Calculated properties

A two-dimensional crystal of NbSSe was studied in PBE, where its average DOS within approximately ±0.2 eV of the Fermi level equals 0.931 states/eV per atom and its average in-plane Young's modulus of the sheet equals 85.09 N/m.
TaSi$_{5}$C$_{6}$ (P3m1) (-2.4% biaxial strain in the (11-20) plane, other dimensions held) was studied in GFN1-xTB (tight binding), where its average DOS within approximately ±0.4 eV of the Fermi level equals 0.217 states/eV per atom, its strain energy equals 20.31 meV/atom and its average of the two in-plane principal stresses (tension taken as positive) equals -12.25 GPa.
Within rev-vdW-DF2, TaAs2 (I4/mmm) is found to have an average DOS within approximately ±0.2 eV of the Fermi level of 0.469 states/eV per atom and a mean Fermi velocity ⟨v$_{F}$⟩ of 8.683 10⁵ m/s.
Within PBEsol, BiPrTe$_{2}$Cl$_{2}$ (P4mm) is found to have a highest spin magnetic moment among all atomic sites of 2.038 Bohr magnetons.
NiAs-type CuSn (-4.5% uniaxial strain along [0001], other dimensions held) was studied in PBEsol (remark: without LO-TO splitting), where its highest-frequency Γ mode without LO–TO splitting equals 300 cm^-1.
Within PBE, a two-dimensional crystal of SnNbSe$_{4}$ is found to have an average DOS within approximately ±0.2 eV of the Fermi level of 0.439 states/eV per atom.
Within LDA, Pd2Te2SeS (P3m1) (P3m1 order with 25% unlike pairs) is found to have a mean atomic volume of 20.2 Å³/atom.
GeSi$_{2}$N$_{4}$ (P2$_{1}$/m) (+0.8% uniaxial strain along [010]) was studied in PBEsol, where its distance from N to its farthest first-shell neighbor equals 1.852 Å and its mean lateral strain ε$_{lat}$ equals -0.157 %.